Computed values

A neutral Cu-site vacancy (next to 5 Ag, 2 Co and 5 Cu) in monoclinic CoAg2Cu (Cm) (24-atom cell, chemical potentials of the pure elements) was studied in DFT-PBEsol, where its formation energy equals 1.12 eV.
Within DFT (LDA), a neutral Ba vacancy in Ba2CaWO6 (I4/m) (30-atom cell, from the pure elements) is found to have a formation energy of 9.52 eV.
Within SevenNet-l3i5 (machine-learned potential), a neutral Te-site vacancy in trigonal Zn3SSeTe (P3m1) (24-atom cell, chemical potentials of the pure elements) is found to have a formation energy of 2.60 eV.
The neutral Nb self-interstitial in hexagonal NbWTe4 (P-6m2) (24-atom cell, chemical potentials of the pure elements) was studied in DFT (LDA) (remark: doubtful: it includes the strain energy of another functional's geometry), where its formation energy equals 0.84 eV.